1. 4H-SiC, Pt_C defect, 1×10²⁰ cm⁻³ defects of charge +2 on quasi-cubic C sites of the 4H lattice, mean over crystal directions, ignoring scattering by free carriers: r2SCAN + T-matrix and Boltzmann transport (remark: this method missed its lab check on dopants that give free carriers; the defect's scattering is probably a little low) LTC at 300 K with the defect modelled solely by changes in interatomic force constants 222 W/m·K